Computed values

compound & symmetry & case & theory & remark & result & measured \\
\hline
rock-salt SnTe & Fm-3m & -0.75% uniaxial strain along [001] & PBEsol & - & energy relative to the unstrained cell 0.781 meV/atom; uniaxial stress, positive in tension -1.094 GPa & - \\
fluorite-type cobalt disilicide & - & ε_biax = -1% in the (001) plane & r2SCAN & - & resistivity at 300 K 8.8 μΩ cm & unstrained CoSi2 (fluorite, Fm-3m): resistivity = 15 μΩ cm (298 K, approximate) \\
Sn5Si7 & Cm & at 3 GPa & HSE06 & - & volume 26.1 Å³/atom & - \\
Ag5BrI4 & I4/mmm & +2% biaxial strain in the (110) plane & r2SCAN+D4 & - & volume 28.0 Å³/atom & - \\
LaPtCu4 & P-6m2 & - & PET-OMAD-S (machine-learned potential) & - & elastic constant C44 32.89 GPa; Poisson's ratio (Hill average) 0.363; longitudinal speed of sound in a polycrystal 4.008 km/s; transverse speed of sound in a polycrystal 1.857 km/s; elastic Debye temperature 247.6 K & - \\
CuAlTe2 & R3m & - & r2SCAN & without LO-TO splitting & highest zone-center phonon 373 cm-1 & - \\
K3NaMoWO8 & P3m1 & -0.5% uniaxial strain parallel to [11-20] & r2SCAN+D3(BJ)-ATM & - & energy relative to the unstrained cell 0.066 meV/atom; uniaxial stress, positive in tension -0.244 GPa & - \\
CsCo2P2 & I4/mmm & +1.6% [001] uniaxial strain, lateral dimensions fixed & HSE06 & - & lowest optical phonon at the zone centre (negative if imaginary) 68.12 cm⁻¹ & - \\